DFT results

## Ti2N [P4_2/mnm], vacancy-mediated tin diffusion, on Ti's site, paired with a vacancy of Ti
r²SCAN results
μ(Sn) in the lowest-energy state: 0.0 μ_B
relaxation volume Ω_rel of the lowest-energy state: 3.4 Å³
nearest tin-titanium separation in the lowest-energy state: 2.61 Å
nearest tin-nitrogen separation in the lowest-energy state: 2.86 Å